First-principles data

baddeleyite-type hafnium(IV) oxide, N_i-Sn_Hf pair, -3 charge state, on the oxygen site with 3 hafnium neighbors between 2.04 and 2.14 Å by r²SCAN -> Bader charge on a single O atom at 1.7 Å from the defect centre -1.28 e, Bader charge on a single Hf atom at 1.9 Å from the defect centre 2.58 e, Bader charge on a single Hf atom at 2.0 Å from the defect centre 2.57 e, Bader charge on a single O atom at 2.3 Å from the defect centre -1.35 e, Bader charge on a single O atom at 2.4 Å from the defect centre -1.30 e, Bader charge on a single O atom at 2.7 Å from the defect centre -1.34 e
low-cristobalite SiO2 (101) facet carrying trimethylsilyloxy groups at 2.4/nm² and OH at 2.4/nm², O atom (in C5H10O2; bonded to C, and to Si of the surface) of reacted tBuCOOH (turned into C6H13O2 (with CH3 from the slab, on Si)), at a coverage of 0.61/nm² by r²SCAN on r²SCAN+rVV10 geometries (remark: one of several forms of this termination; other products may be lower) -> Bader charge on O in the ground state -1.41 e, Bader charge of O with the core hole (hole charge included) -0.80 e, Bader electrons gained by the adsorbate upon core-hole creation (overestimates the charge transfer) 0.33
α-aluminum(III) oxide (R-3c, no. 167), Ga_Al-C_Al pair, charge state +1 by r²SCAN -> Bader charge on a single O atom at 1.1 Å from the defect centre -1.37 e, Bader charge on a single O atom at 1.7 Å from the defect centre -1.50 e, Bader charge on a single O atom at 2.0 Å from the defect centre -1.39 e, Bader charge on a single O atom at 2.1 Å from the defect centre -1.61 e, Bader charge on a single O atom at 2.6 Å from the defect centre -1.65 e, partial charge q from Bader analysis of one O atom 2.7 Å away from the defect center, the lower in signed value of 2 types there -1.56 e